{"formula": "VMoO5", "sg": "P1", "xc": "r2SCAN+U+rVV10", "net magnetization [Bohr magnetons per atom]": 0.14}
{"formula": "SrTiIr", "sg": "P4/nmm", "xc": "r2SCAN", "compression modulus [GPa]": 31}
{"formula": "NiRhCu6", "sg": "P4/mmm", "xc": "r2SCAN", "interband ε2 at 3 eV": 11, "interband ε2 at 5 eV": 6.8}
{"formula": "RuRhPdPt", "sg": "P4mm", "xc": "r2SCAN", "Ru 4d electron count per atom (filled states)": 7.1, "occupied Ru 4d band center relative to the Fermi level [eV]": -3.30, "Rh 4d electron count per atom (filled states)": 8.1, "occupied Rh 4d band center relative to the Fermi level [eV]": -3.11, "Pd 4d electron count per atom (filled states)": 9.2, "occupied Pd 4d band center relative to the Fermi level [eV]": -2.91}